{"formula": "F-43m InAs(110) on P42/nmc HfO2(100), fit 3", "xc": "r²SCAN+rVV10 with HSE06 band edges", "valence-band offset (InAs minus HfO2) [eV]": 3.02, "conduction-band offset (InAs minus HfO2) [eV]": -2.99}
{"formula": "P212121 BeO2H2(011) on R-3m KSmS2(10-14)", "xc": "r²SCAN+rVV10 with HSE06 band edges", "remark": "4f levels left out", "valence-band offset (BeO2H2 minus KSmS2) [eV]": -2.54, "conduction-band offset (BeO2H2 minus KSmS2) [eV]": 1.98}
{"formula": "GeSe (100) on GaSe (0001) [P6_3/mmc]", "xc": "r²SCAN+rVV10", "work of separation per unit area [J m⁻²]": 0.292, "shortest nearest-neighbor distance across the interface [angstrom]": 3.43, "interface dipole [eV]": 0.100}
{"formula": "Ag2F (10-10) on Tb2O2Te (103)", "xc": "r²SCAN+rVV10", "shortest nearest-neighbor distance across the interface [angstrom]": 2.21, "interface dipole [eV]": 0.580}
{"formula": "Sc3FeC4", "sg": "Immm", "xc": "r²SCAN", "heat of formation [eV per atom]": -0.5}
{"formula": "CoAl (100) on Gd3BiO3 (100)", "xc": "r²SCAN+rVV10", "shortest nearest-neighbor distance across the interface [angstrom]": 1.97, "interface dipole [eV]": 1.54}
{"formula": "HfC (100) on Lu2Si2O7 (010), fit 2", "xc": "r²SCAN+rVV10", "remark": "this method failed a lab check: work of separation", "work of separation per unit area [J m⁻²]": 1.45}
{"formula": "MgCl2 (0001) with a RbLaS2 (0001) overlayer", "xc": "r²SCAN+rVV10 with HSE06 band edges", "valence-band offset (RbLaS2 minus MgCl2) [eV]": 6.25, "conduction-band offset (RbLaS2 minus MgCl2) [eV]": 2.67}
{"formula": "Ho5Ni2Sb", "sg": "I4/mcm", "xc": "r²SCAN", "bulk modulus B [GPa]": 70}
{"formula": "vertical HfS2/GaS heterostructure of monolayers", "xc": "r²SCAN+rVV10", "binding energy E_b [meV/Å²]": 13.4, "interlayer spacing [angstrom]": 3.36, "interface dipole [eV]": 0.0690}
{"formula": "Be2Pb2AsP3", "sg": "#5", "xc": "r²SCAN", "total magnetic moment per atom [μ_B/atom]": 0.0}
{"formula": "a-Al0.5Si0.5O0.39N0.91/GaN interface", "xc": "r²SCAN with hybrid band edges", "remark": "a learned potential made the glass", "valence band discontinuity (barrier for holes) [eV]": -0.490}
{"formula": "1L MoSe2 on a Ru (10-10) electrode", "xc": "r²SCAN+rVV10 with HSE06 band edges", "remark": "this method failed a lab check: a barrier's change between two contacts, against spectra", "n-type Schottky barrier [eV]": 0.831, "p-type Schottky barrier [eV]": 0.974}
{"formula": "rhombohedral Al2O3 (01-12) with a trigonal SiO2 (10-10) overlayer", "xc": "r²SCAN+rVV10 with HSE06 band edges", "valence-band offset (SiO2 minus Al2O3) [eV]": -0.281, "conduction-band offset (SiO2 minus Al2O3) [eV]": -0.613}
{"formula": "Ti2GaN (0001) on SiO2 (001) [P4_12_12]", "xc": "r²SCAN+rVV10", "shortest nearest-neighbor distance across the interface [angstrom]": 2.02}
{"formula": "VW in contact with a-SiO2", "xc": "r²SCAN", "remark": "a learned potential made the glass", "effective metal work function [eV]": 4.06, "vacuum work function of the electrode cleaved from the insulator [eV]": 4.01, "work of adhesion W_ad for rigid separation [J m⁻²]": 2.10}
{"formula": "vertical Mo0.25W0.75S2/WSe2 heterostructure of monolayers", "xc": "r²SCAN+rVV10 with HSE06 band edges", "conduction-band offset (Mo0.25W0.75S2 minus WSe2) [eV]": -0.401}
{"formula": "TbVO4 (110) with a SnTe (100) overlayer", "xc": "r²SCAN+rVV10 with HSE06 band edges", "remark": "4f levels left out", "valence-band offset (SnTe minus TbVO4) [eV]": 4.04, "conduction-band offset (SnTe minus TbVO4) [eV]": -0.161}
{"formula": "Ir(111) on CaCO3(10−14) (calcite structure)", "xc": "r²SCAN+rVV10", "interfacial separation [angstrom]": 2.32}
{"formula": "Fm-3m PaN(110) on Fm-3m Cu(110), fit 3", "xc": "r²SCAN+rVV10", "work of separation per unit area [J m⁻²]": 2.82, "shortest nearest-neighbor distance across the interface [angstrom]": 2.16, "work function of PaN minus that of Cu [eV]": -1.75}
{"formula": "Ta3N5 (110) with a ZnGeP2 (100) overlayer", "xc": "r²SCAN+rVV10 with HSE06 band edges", "valence-band offset (ZnGeP2 minus Ta3N5) [eV]": 1.57, "conduction-band offset (ZnGeP2 minus Ta3N5) [eV]": 1.20}
{"formula": "Sc-Ta-Pd compound Sc2TaPd9", "sg": "#123", "xc": "r²SCAN", "volume per atom [Å³/atom]": 16}
{"formula": "AlGaAs2 (112) [zincblende (110)] on LaGaO3 (100)", "xc": "r²SCAN+rVV10", "work of separation per unit area [J m⁻²]": 1.69, "shortest nearest-neighbor distance across the interface [angstrom]": 1.82, "interface dipole [eV]": 1.72}
{"formula": "R-3m NaHoS2(0001) on I222 Ag2BaSnSe4(001)", "xc": "r²SCAN+rVV10 with HSE06 band edges", "remark": "4f levels left out", "valence-band offset (NaHoS2 minus Ag2BaSnSe4) [eV]": -0.742, "conduction-band offset (NaHoS2 minus Ag2BaSnSe4) [eV]": 1.50}
{"formula": "orthorhombic perovskite YScO3", "case": "partner: Ag(001), face: (1 0 1)", "xc": "r²SCAN", "work of adhesion at the interface with Ag(001) calculated with the r2SCAN functional [J m⁻²]": 0.77}
{"formula": "interface of GaAsSb (Sb fraction 0.4375) with AlAsSb (Sb fraction 0.4375) on a (001) AlAs0.5625Sb0.4375 substrate", "xc": "HSE06+SOC", "conduction-band offset (AlAs0.5625Sb0.4375 minus GaAs0.5625Sb0.4375) [eV]": 0.376, "valence-band offset (GaAs0.5625Sb0.4375 minus AlAs0.5625Sb0.4375) [eV]": 0.485, "calculated E_g(GaAs0.5625Sb0.4375) [eV]": 0.693, "calculated E_g(AlAs0.5625Sb0.4375) [eV]": 1.55}
{"formula": "Sn (100) on Li (110)", "xc": "r²SCAN+rVV10", "work of separation per unit area [J m⁻²]": 1.61, "shortest nearest-neighbor distance across the interface [angstrom]": 2.76, "work function of Sn minus that of Li [eV]": 0.903}
{"formula": "P21/c La2SiO5(100) on Cmcm AgCuS(001)", "xc": "r²SCAN+rVV10 with HSE06 band edges", "valence-band offset (La2SiO5 minus AgCuS) [eV]": -2.45, "conduction-band offset (La2SiO5 minus AgCuS) [eV]": 2.66}
{"formula": "PbF2 (110) on trigonal SiO2 (01-11)", "xc": "r²SCAN+rVV10", "shortest nearest-neighbor distance across the interface [angstrom]": 1.61}
{"formula": "GaAs (111)B with an AgCl (111) overlayer, fit 3", "xc": "r²SCAN+rVV10 with HSE06 band edges", "valence-band offset (AgCl minus GaAs) [eV]": -1.51, "conduction-band offset (AgCl minus GaAs) [eV]": -0.453}
{"formula": "Pm-3m LuMg(100) on R-3c Ga2O3(01-12)", "xc": "r²SCAN+rVV10 with HSE06 band edges", "remark": "this method failed a lab check: a barrier's change between two metals on one substrate", "n-type Schottky barrier [eV]": 0.100, "p-type Schottky barrier [eV]": 4.53}
{"formula": "NaBr (100) on Si (100), fit 3", "xc": "r²SCAN+rVV10", "work of separation per unit area [J m⁻²]": 0.347, "shortest nearest-neighbor distance across the interface [angstrom]": 2.56, "interface dipole [eV]": -1.00}